DFT results

At the BEEF-vdW level, C2HgN2S2 [P21/c] shows an energy of formation of 0.22 eV/atom. In the lab, C2HgN2S2 (C2/m) shows a formation enthalpy of 0.2973 eV/atom (298.15 K). At the PBEsol level, SnZnZrAl [Pmmm] shows a lowest optical phonon at the zone centre (negative if imaginary) of 118.2 cm⁻¹, an electron-phonon coupling constant λ of 0.632 and an electrons' mean free path at 300 K of 6.049 nm. At the r²SCAN level, Cd$_{3}$Zn$_{3}$SeTe$_{5}$ [P3m1] shows an energy of formation of -0.55 eV/atom. According to PBEsol, Sn$_{2}$Ag [Fm-3m] (+1.6% (111) biaxial strain, out-of-plane dimension fixed) has a lowest optical phonon at the zone centre (negative if imaginary) of 84.78 cm⁻¹. According to PET-OMat-S (machine-learned potential), Sn$_{2}$CdPbTe$_{4}$ [C2/m] has a lowest optical phonon at the zone centre (negative if imaginary) of 13.87 cm⁻¹. At the WC level, LiAuH2 [R-3m] shows a volume of 10.3 Å³/atom. At the LDA level, Ru$_{3}$FeSi$_{4}$ [Im-3m] shows a highest zone-centre vibration of the computed cell of 365.9 cm⁻¹ and an energy of mixing from FeSi and RuSi in the Pm-3m structure of 50.73 meV/atom. According to HSE06, Ga$_{2}$AuLa [R-3m] (under biaxial strain of +3% in the (0001) plane) has a density of states within about 0.2 eV of the Fermi level of 0.381 states/eV per atom, a mean Fermi velocity of 6.457 10⁵ m/s, an energy relative to the unstrained cell of 20.79 meV/atom and a mean in-plane stress, positive in tension of 4.371 GPa.